DFT results

Q: What does transition-state theory on rev-vdW-DF2//r2SCAN+rVV10 give for the reaction [C6H4N3]* + HfCp(NMe2)3 → NMe2* + [C6H4N3]Hf(C5H5)(NMe2)2* (HfCp(NMe2)3 = (cyclopentadienyl)tris(dimethylamido)hafnium) at a full inhibitor layer of benzotriazole (bound by benzotriazole + OH* → C6H4N3* + H2O; 4.2 per nm²) on amorphous HfO₂ with 6.7 OH/nm² (lateral cell area 1.19 nm², under 10 Pa of gas) (remark: not checked against measurements; a higher saddle may lie on the way; a product has no bond to the surface, and might desorb; from a constrained structure, not a true saddle; one patch of a glass that a learned potential made; with estimated vibrations)?
A: The log10 of net reaction events per site per second at 150 °C, disregarding competing reactions is -33.4, the log10 of net reaction events per site per second at 250 °C, disregarding competing reactions is -28.4 and the log10 of net reaction events per site per second at 350 °C, disregarding competing reactions is -25.0.

Task: estimate the transition-state theory on r2SCAN+rVV10 result for the reaction MoOCl4 → MoCl4* + O* (in which further bonds part too) on TiN(111) surface with 1 ML of F at the lattice positions of the next N layer (lateral cell area 0.93 nm², under 10 Pa of gas) (remark: this method missed its lab check on sticking probabilities; a structure isn't fully relaxed; includes a rearrangement of the surface; its electronic state is in doubt; other bonds change too; the path was followed in a higher electronic state; the saddle may be that of another motion).
Answer: Arrhenius activation energy of the reaction from the adsorbed state at 250 °C 0.27 eV, base-10 logarithm of the Arrhenius A factor for reaction from the adsorbed precursor state in s⁻¹ at 250 °C 12.6 and log10 of the rate constant from the adsorbed state in s⁻¹ at 250 °C 10.0

Task: estimate the transition-state theory on r2SCAN+rVV10 result for tetrakis(dimethylamido)hafnium adsorbed on a full inhibitor layer of butanethiol (bound by BuSH → C4H9S* + ½ H2; 6.1 per nm²) on clean W(110) (lateral cell area 1.48 nm², under 10 Pa of gas) (remark: not checked against measurements; with estimated vibrations).
Answer: log10 of the equilibrium fractional coverage of the molecular (non-dissociated) precursor state at 250 °C, ignoring its reactions -11.4

Q: What does optB88-vdW//r2SCAN+rVV10 give for the reaction HfCl4 → HfCl3* + Cl* at a full inhibitor layer of butyltrihydroxysilane (bound by Si(nBu)(OH)3 → SiC4H11O3* + ½ H2; 5.1 per nm²) on clean Ru(0001) (cell footprint 1.57 nm²) (remark: not checked against measurements; the inhibitors move aside, over an unknown barrier; the top may be a constrained point on the way into the layer; the top of the way in, as none of the reaction's own was located)?
A: The ETS relative to the separated reactants is 0.03 eV and the shift of the transition-state energy by the inhibitor, inhibited less uninhibited surface, each at its best site is 2.27 eV.